DFT results

(0001)-oriented wurtzite Al₀.₆₇Sc₀.₃₃N between shorted (110)-oriented tungsten electrodes, 8 cation planes thick, ordered alloy with zigzag chains of the rarer cation, bcc W strained to fit the film, abrupt single-domain model, at the interface that the polarization points toward by r2SCAN+rVV10 (remark: not checked against measurements) → area-normalised count of contacts from film nitrogen to electrode tungsten 1.2 per nm², smallest interatomic separation between film-side N and electrode-side W 2.72 Å, avg. contact length, film N to electrode W 2.72 Å, area-normalised count of contacts from film aluminum to electrode tungsten 19.3 per nm², smallest interatomic separation between film-side Al and electrode-side W 2.76 Å, avg. contact length, film Al to electrode W 3.04 Å
wurtzite GaN(0001) sandwiched between short-circuited W-terminated WN(0001) electrodes, 8 cation planes thick, NiAs-type WN strained to fit the film, single domain, at the interface that the polarization points toward by r2SCAN+rVV10 (remark: not checked against measurements; an interface reacted; the film reconstructed here) → area-normalised count of contacts from film nitrogen to electrode tungsten 34.2 per nm², smallest interatomic separation between film-side N and electrode-side W 2.09 Å, avg. contact length, film N to electrode W 2.09 Å, area-normalised count of contacts from film gallium to electrode tungsten 26.6 per nm², smallest interatomic separation between film-side Ga and electrode-side W 2.68 Å, avg. contact length, film Ga to electrode W 2.85 Å
MFM capacitor at V = 0 (film: Pca21 Hf₀.₅Zr₀.₅O₂ (001), both electrodes: W (110)), 8 cation planes thick, ordered alloy, bcc W strained to fit the film, abrupt single-domain model, polarization counted from cubic fluorite, with 1/2 O removed and 1/2 N added for each outermost cation at its top interface, polarized toward the top interface, at the interface that the polarization points toward by r2SCAN+rVV10 (remark: not checked against measurements; the film reconstructed here) → area-normalised count of contacts from film nitrogen to electrode tungsten 11.4 per nm², smallest interatomic separation between film-side N and electrode-side W 2.01 Å, avg. contact length, film N to electrode W 2.16 Å, area-normalised count of contacts from film oxygen to electrode tungsten 3.8 per nm², smallest interatomic separation between film-side O and electrode-side W 2.05 Å, avg. contact length, film O to electrode W 2.10 Å